AsCd2Cs4Mg2P3 (space group Fmm2); WC (remark: doubtful: it includes the strain energy of another functional's geometry); alloy formation enthalpy from the P-4m2 parent compounds Cs2MgCdP2 and Cs2MgCdAs2: 1.738 meV atom⁻¹
Ge2HfO8Ti (space group Cmm2); r²SCAN; min. optical phonon freq. at Γ (imag. as negative): 82.44 cm^-1; directionally averaged lattice thermal conductivity κ_L at room temperature: 7.862 W/(m K); mean κ_lat of the monoisotopic crystal at room temperature: 7.914 W/(m K)
Hg2SeTe3Zn2 (space group Pmm2); r²SCAN; cell volume per atom: 30.3 Å3/atom
ZrIrPtNi (space group Pmmm); r2SCAN+SOC; maximum site-projected spin moment: 0.497 μ_B; highest atom-resolved orbital moment m_L in absolute value: 0.033 μ_B
Co4P4S3Se (space group R3), biaxial ε_∥ = +2.4%, (10-10) plane; HSE; calculated energy band gap: 1.77 eV
tetragonal lead(II) oxide, ε_[001] = +3%, uniaxial; r2SCAN+rVV10 (remark: doubtful: the pseudopotential, basis or grid may have caused an error); strain energy: 0.461 meV atom⁻¹; uniaxial stress (+ tensile, − compressive): 0.510 GPa
MoPt2 (space group Immm), uniaxial strain ∥ [100]: -1.5%, transverse dimensions constant; GGA-PBEsol; min. optical phonon freq. at Γ (imag. as negative): 113.9 cm^-1
AlOY3 (space group Pm-3m); SG4; cell volume per atom: 20.5 Å3/atom
GaAl2PAs2 (space group I-4m2); DFT-LDA; c33: 119.0 GPa; c44: 56.98 GPa; isotropic Poisson ratio (VRH): 0.269; estimated Vickers hardness (empirical correlation): 6.679 GPa; isotropic aggregate V_P: 5.981 km s⁻¹; transverse elastic wave velocity in the polycrystal: 3.365 km s⁻¹
B2NP (space group P-4m2); GGA-PBEsol (remark: without LO-TO splitting); maximum zone-center phonon frequency (no LO-TO splitting): 974 cm^-1
CsLaS2O8 (space group P-3m1); HSE; formation energy from the elements: -2.27 eV/atom
Cl2HIn (space group R-3m); r²SCAN (remark: without LO-TO splitting); maximum zone-center phonon frequency (no LO-TO splitting): 742 cm^-1